At the r²SCAN level, the manganese iron cobalt germanide MnFeCoGe (space group F$\bar{4}$3m) shows a D(E) averaged from about 0.2 eV below to about 0.2 eV above E$_F$ of 0.524 states/eV per atom, an average v$_F$ of 1.835 10⁵ m/s, a spin polarization ratio near the Fermi energy of 82.75 % and a highest spin magnetic moment among all atomic sites of 3.018 μ_B.